Computed values

Formula & Space group & System & Theory & Remark & Result \\
\hline
adlayer of MeCp on Al/Sc-terminated Al3Sc(111) & - & 1.16 nm² surface supercell & rev-vdW-DF2 & - & work function (0.9 per nm²) 3.98 eV; mean Bader charge per adsorbate (0.9 per nm²) -0.61 e; work function (1.7 per nm²) 3.81 eV; mean Bader charge per adsorbate (1.7 per nm²) -0.62 e; work function (2.6 per nm²) 3.74 eV; mean Bader charge per adsorbate (2.6 per nm²) -0.63 e \\
one Sr atom on free-standing graphene with a divacancy rebuilt as three pentagons and three heptagons & - & where it lands, in a periodic sheet of 70 atoms & r2SCAN+rVV10 & - & work function (on the atom's side) 2.64 eV \\
pseudomorphic Ni on bare TaC(100) & - & 3 monolayers & r2SCAN+rVV10 & - & work function 4.10 eV; shortest distance from the first layer to substrate C 1.86 Å; Bader charge per atom of the first layer -0.04 e; magnitude of the top layer's Hirshfeld spin moment per atom 1.06 μB; top layer's d-band centre relative to the Fermi level -2.01 eV \\
Ag & Fm-3m, cubic & free-standing [100] NW (diameter 1.31 nm), 32 atoms per unit cell & r2SCAN & this method missed its lab check on elements' work functions & work function 4.13 eV \\
CO-covered Hf/N-terminated HfN(100) & - & 1.03 nm² surface supercell & rev-vdW-DF2 & - & work function (7.8 per nm²) 4.70 eV; mean Bader charge per adsorbate (7.8 per nm²) -0.31 e; work function (9.7 per nm²) 4.93 eV; mean Bader charge per adsorbate (9.7 per nm²) -0.30 e; work function (10.7 per nm²) 5.21 eV; mean Bader charge per adsorbate (10.7 per nm²) -0.31 e \\
atomic P adlayer on the Mo/Si-terminated (110) surface of tetragonal MoSi2 & - & 1.25 nm² surface supercell & rev-vdW-DF2 & at best metastable in rev-vdW-DF2 & work function (16.8 per nm²) 4.48 eV; mean Bader charge per adsorbate (16.8 per nm²) -0.26 e \\
C adlayer on the Si-terminated CoSi2(111) surface & - & 1.12 nm² surface supercell & rev-vdW-DF2 & the surface itself rearranges & work function (0.9 per nm²) 5.01 eV; mean Bader charge per adsorbate (0.9 per nm²) -1.67 e; work function (9.9 per nm²) 4.41 eV; mean Bader charge per adsorbate (9.9 per nm²) -2.09 e; work function (13.5 per nm²) 4.80 eV; mean Bader charge per adsorbate (13.5 per nm²) -1.99 e \\
NiSi & Pnma & free-standing 1.28 nm diameter [010] nanowire, 36 atoms per repeat, as Ni18Si18 & RPBE on rescaled r2SCAN geometries & this method missed its lab check on elements' work functions & work function 4.46 eV \\
AlCl-covered Al/Co-terminated CoAl(110) & - & 0.91 nm² surface supercell & rev-vdW-DF2 & lies above a mixture of thinner and denser layers in rev-vdW-DF2 & work function (2.2 per nm²) 5.62 eV; mean Bader charge per adsorbate (2.2 per nm²) 0.73 e; work function (3.3 per nm²) 5.80 eV; mean Bader charge per adsorbate (3.3 per nm²) 0.74 e; work function (4.4 per nm²) 5.86 eV; mean Bader charge per adsorbate (4.4 per nm²) 0.83 e \\
an adlayer of SiCl on Rh(111) & - & 1.01 nm² cell & rev-vdW-DF2 & - & work function (1.0 per nm²) 5.44 eV; mean Bader charge per adsorbate (1.0 per nm²) 0.79 e; work function (3.0 per nm²) 5.32 eV; mean Bader charge per adsorbate (3.0 per nm²) 0.81 e; work function (4.0 per nm²) 5.21 eV; mean Bader charge per adsorbate (4.0 per nm²) 0.82 e \\
initially bare RuAl(110), after adsorbing 1.0 H per nm² & - & 1.00 nm² cell & RPBE//r2SCAN+rVV10 & r2SCAN+rVV10 missed its lab check on level shifts; r2SCAN+rVV10's magnetism here may be an artefact & work function 4.58 eV; change in work function from the unmodified surface 0.00 eV \\
TaN & P-6m2 & free-standing 2.16 nm thick (0001) film, 15 atomic layers, both faces Ta-terminated & r2SCAN & this method missed its lab check on elements' work functions; magnetic here, unlike the bulk, perhaps spuriously & work function 5.14 eV \\
TiSi2 & Fddd & free-standing 0.64 nm thick (001) film, with a the shortest axis and c the longest, 3 atomic layers & r2SCAN & this method missed its lab check on elements' work functions & work function 3.78 eV \\
NH2 overlayer on the Si-terminated (011) face of IrSi (b < a < c axis setting) & - & 1.57 nm² surface supercell & rev-vdW-DF2 & the surface itself rearranges & work function (13.3 per nm²) 2.66 eV; mean Bader charge per adsorbate (13.3 per nm²) -0.67 e \\
pseudomorphic Ti film on Ag(111) & - & coverage of 1 monolayer & r2SCAN+rVV10 & - & work function 4.42 eV; shortest distance from the first layer to substrate Ag 2.88 Å; Bader charge per atom of the first layer 0.37 e; magnitude of the top layer's Hirshfeld spin moment per atom 1.08 μB; top layer's d-band centre relative to the Fermi level 1.05 eV \\
single K adatom on free-standing graphene containing a reconstructed V2(555-777) divacancy & - & as-landed position, N_sheet = 70 with PBC & r2SCAN+rVV10 & - & work function (on the atom's side) 3.44 eV \\